{"compound": "α-cristobalite SiO2(101) with a single-silanol density of 4.9 nm⁻²", "system": "band of the bend of OH bonded to Si (mixed with the Si-O stretch of OH bonded to Si; motion of the slab's own bonds; the lower in wavenumber of 2 such; 4 modes per cell) at the reacting site before the step Ge-O-H* + HfCl4 → Ge-O-HfCl3* + HCl (earlier: GeCl4 binds at O-H and loses Cl as HCl, then H2O replaces the grafted group's Cl with OH, releasing HCl (three times)), 1.6 nm² per periodic cell", "method": "r2SCAN+rVV10", "remark": "not checked against measurements", "I_IR per cell (E ⊥ surface) [km/mol]": 45}